We ran PBE on Ba₂ZrTiO₆ (Amm2, no. 38) (+1% biaxial strain in the (001) plane) and found that its electron band mass is 0.76 mₑ.
We ran LDA on Sn3SiO8 (Cmmm) (at 20 GPa) and found that its electron band mass is 0.27 mₑ.
We ran PBEsol on Ge2SiN4 (Pm) (+1.2% shear strain between [001] and [010]) and found that its electron band mass is 0.33 mₑ.
When Mg₅ZnS₆ (C2/m, no. 12) (+2% uniaxial strain along [100]) is calculated with WC, the electron band mass is 0.36 mₑ.
When SnSiO4 (Pmma) (at 3 GPa) is calculated with GLLB-SC, the electron band mass is 0.64 mₑ.
We ran PBEsol on LaYNb2O8 (C2) (+6.75% shear strain between [100] and [010]) (remark: doubtful) and found that its electron band mass is 1.30 mₑ.
When Hf₂TiSiO₈ (Cmm2, no. 35) is calculated with PBE (remark: doubtful), the electron band mass is 1.50 mₑ.
When lanthanum dititanate (La₂Ti₂O₇) (Cmc2₁, no. 36) (-2.4% uniaxial strain along [010]) is calculated with WC, the electron band mass is 1.36 mₑ.
We ran LDA (VWN) on Sn₂Ge₂SSe₃ (Pm, no. 6) (remark: doubtful) and found that its electron band mass is 0.22 mₑ.
When Sr₂ZrTiO₆ (P4/mmm, no. 123) is calculated with r2SCAN (remark: doubtful), the electron band mass is 0.74 mₑ.
We ran rev-vdW-DF2 on MgCdGe₂O₄ (P4mm, no. 99) and found that its electron band mass is 0.72 mₑ.
We ran WC on a sheet of PdSeO3 and found that its electron band mass is 1.74 mₑ.